Sr2BiNbSe6 in P4/mmm; MACE-MPA-0 (machine-learned potential); min. optical phonon freq. at Γ (imag. as negative): -136.7 cm-1
hcp copper, +2% [11-20] uniaxial strain; EAM (force field); min. optical phonon freq. at Γ (imag. as negative): 102.5 cm-1
Mn3PtNi8 in P4/mmm; PET-OMat-S (machine-learned potential); min. optical phonon freq. at Γ (imag. as negative): 95.19 cm-1
Co3Cu5 in P2/m; EAM (force field); min. optical phonon freq. at Γ (imag. as negative): 84.14 cm-1